Simulation summary

According to r2SCAN+rVV10, FrIn3Br8 in P-3m1 has an enthalpy of formation of -1.05 eV atom⁻¹.

At the r2SCAN level, Zr4AuC2P in P-6m2 shows an enthalpy of formation of -1.00 eV atom⁻¹.

According to r2SCAN+rVV10, LiPaBr5 in C2/c has an enthalpy of formation of -1.64 eV atom⁻¹.

According to r2SCAN+rVV10, BaSr(CN2)I2 in Cm has an enthalpy of formation of -1.43 eV atom⁻¹.

According to r2SCAN, V8Mo4Cr in C2/m has an enthalpy of formation of -0.07 eV atom⁻¹.

At the r2SCAN level, Ni3Pt3Sn2 in Pmmm shows an enthalpy of formation of -0.30 eV atom⁻¹.

According to r2SCAN, RhSn3 in Cmce has an enthalpy of formation of -0.27 eV atom⁻¹.

According to r2SCAN, SrMg2AuSn in I4mm has an enthalpy of formation of -0.60 eV atom⁻¹.

At the r2SCAN level, Ca3SnS4 in P4/mmm shows an enthalpy of formation of -1.93 eV atom⁻¹.

At the r2SCAN level, RbBa2PaO5 in Immm shows an enthalpy of formation of -3.14 eV atom⁻¹.

According to r2SCAN, Ca2RhSnGe in C2/m has an enthalpy of formation of -0.78 eV atom⁻¹.

At the r2SCAN level, NaPbTi2O6 in C2/c shows an enthalpy of formation of -2.48 eV atom⁻¹.

At the r2SCAN level, SrYIrO6 in P-31c shows an enthalpy of formation of -2.07 eV atom⁻¹.

According to r2SCAN+U, Ba4CeV3O12 in Im-3m has an enthalpy of formation of -2.99 eV atom⁻¹.

According to r2SCAN, LaPdAlSi2 in I-4m2 has an enthalpy of formation of -0.79 eV atom⁻¹.

According to r2SCAN, Nb3Co6Si2 in Im-3m has an enthalpy of formation of -0.36 eV atom⁻¹.